{"formula": "GdScCu4", "sg": "Pmma", "xc": "HSE06", "remark": "doubtful: it includes the strain energy of another functional's geometry", "energy relative to the Pmna order [meV/atom]": -8.388}